Q: What does DFT (PBE) give for Fe3Pd2BiAs in Fd-3m?
A: The lattice parameter along the a axis is 12.21 Å.

Task: estimate the DFT (PBE) result for TaBiBa2O6 in No. 123.
Answer: lattice parameter along the a axis 4.331 Å, length of lattice vector c 8.725 Å, ρ 7.719 g cm⁻³, average nearest-neighbor distance 2.273 Å, shortest Ba nearest-neighbour distance 3.052 Å and maximum distance from Ba to its first-shell neighbors 3.096 Å

Q: What does DFT (PBE) give for Cu10GdSr in No. 191?
A: The lattice parameter along the a axis is 5.170 Å, the length of lattice vector c is 8.174 Å, the ρ is 7.725 g cm⁻³ and the average nearest-neighbor distance is 2.597 Å.

Q: What does DFT (PBE) give for Al2NiRu in No. 123?
A: The lattice parameter along the a axis is 3.002 Å, the length of lattice vector c is 5.727 Å, the ρ is 6.877 g cm⁻³, the average nearest-neighbor distance is 2.560 Å, the shortest Al nearest-neighbour distance is 2.559 Å and the maximum distance from Al to its first-shell neighbors is 3.002 Å.